Compound	Method	Remark	Atomic adsorption energy at the ascending step edge, relative to the free atom (negative if bound) [eV]
lone Cr adatom at a square-microfaceted A step on Pt(111)	r2SCAN+rVV10	this method missed its lab check on metal adatoms; the slab's magnetism may be an artefact	-4.536